First-principles data

- Hf3Ru2Au in P4/mmm, no. 123: r2SCAN magnitude of e²qQ/h at the Au site 19.0 MHz, highest zero-field quadrupole resonance frequency of the Au nuclei 9.51 MHz
- Nb3RuIr2 in Cmmm: r2SCAN magnitude of e²qQ/h at the Ir site 182 MHz, highest zero-field quadrupole resonance frequency of the Ir nuclei 91.2 MHz
- BaAu in Cmcm, no. 63: r2SCAN magnitude of e²qQ/h at the Au site 125 MHz, highest zero-field quadrupole resonance frequency of the Au nuclei 66.4 MHz
- RbHgIrF6 in P312, no. 149: r2SCAN magnitude of e²qQ/h at the Hg site 174 MHz, highest zero-field quadrupole resonance frequency of the Hg nuclei 87.2 MHz, Ir-site Vzz -5.11 ×10²¹ V/m², iridium electric field gradient (EFG) asymmetry parameter 0.00, magnitude of e²qQ/h at the Ir site 101 MHz, highest zero-field quadrupole resonance frequency of the Ir nuclei 50.4 MHz